SO2 adsorbed on α-cristobalite SiO2(101) with 2.4 OSiMe3 and 2.4 OH per nm², coverage 0.61 per nm², intact by ωB97M-V//r²SCAN+rVV10 (remark: not checked against measurements; distant slab atoms move, so it may depend on the cell's size; one of several forms of this termination; at best metastable, as a reacted form is lower in r2SCAN+rVV10) -> adsorbate binding energy Eb (more negative = stronger binding) -0.56 eV